{"compound": "Ru", "space_group": "#225", "system": "in uniaxial strain normal to (100), lateral lattice held", "method": "DFT-r2SCAN", "remark": "run without spin, though a magnetic state lies lower at the highest stress; past the first instability in r2SCAN", "volume change at 27% tensile strain [%]": 27.0, "volume change at 30% tensile strain [%]": 30.0, "volume change at 33% tensile strain [%]": 33.0}
{"compound": "SiC", "space_group": "F-43m", "system": "in shear on (001) along [100], other stresses relaxed", "method": "DFT-r2SCAN", "volumetric strain at a shear strain of 21% [%]": 1.8, "volumetric strain at a shear strain of 24.5% [%]": 2.2, "volumetric strain at a shear strain of 28% [%]": 2.6, "volumetric strain at a shear strain of 31.5% [%]": 3.0, "volumetric strain at a shear strain of 35% [%]": 3.4, "volumetric strain at a shear strain of 35.9% [%]": 3.4}